crystal & symmetry & case & method & remark & result & experiment \\
\hline
SbSn$_{4}$Te$_{7}$(0001) surface & P-3m1, #164 & - & vdW-DF3-opt2 & - & surface energy 0.22 J/m2 & - \\
As$_{4}$Ti$_{3}$Zr & P3m1, #156 & O interstitial ($\mathrm{O_{i}}$) & r2SCAN & - & change in total magnetization of the cell upon insertion of one O atom 0.00 μB & - \\
Sc6GaSi2 & P-62m & - & r2SCAN & - & maximum on-site magnetic moment 0.52 μB; magnetisation μ$_{0M}$ 0.31 T; absolute spin polarisation at the Fermi level 94 %; energy gain of the FM state over the most stable alternative spin configuration 39 meV per magnetic atom & - \\
cadmium thiogermanate & Cc, #9 & - & HSE06 & - & theoretical band gap E$_{g}$ 2.44 eV & band gap 2.49 eV (single crystal, direct, photocurrent quantum yield spectra) \\
Sn$_{2}$Te$_{3}$ & R-3m, #166 & - & r2SCANh & - & E$_{f}$ -0.20 eV per atom & - \\
Al$_{5}$V$_{4}$(100) surface & C2/m, #12 & - & r2SCAN & - & surface energy 1.81 J/m2 & - \\
Hg2WO4 & C2/c & - & r2SCAN+rVV10 & - & E$_{f}$ -1.51 eV per atom & Hg2WO4 (phase not stated): formation enthalpy -958 kJ/mol (298 K) \\
CoCuGe$_{2}$Zr$_{2}$ & Pmc2$_{1}$, #26 & - & r2SCAN+rVV10 & - & magnetic moment 0.00 Bohr magnetons per atom & - \\
NiSi$_{2}$Zr(131) surface & Cmcm, #63 & - & the study of adsorption in HSE06 (starting from r2SCAN's structures) & - & hybrid-DFT (HSE06) adsorption energy for *H -0.28 eV & - \\
ZnBe2Te3 & Cc & - & the study of doping limits (r2SCAN+rVV10, against HSE06's band edges) & - & n-type pinning energy below the CBM 0.86 eV; p-type doping limit above the VBM -0.84 eV & - \\
Bi$_{7}$FeSb$_{24}$Se$_{48}$ & Cm, #8 & - & r2SCAN+rVV10 & - & mean atomic volume 28.3 Å^3/atom & - \\
zinc-blende GeSi & F-43m, #216 & Li interstitial ($\mathrm{Li_{i}}$) & r2SCAN & may include the filling of a band & binding energy E$_{b}$ of one inserted Li atom -0.40 eV; voltage on addition of one Li atom -0.40 V & - \\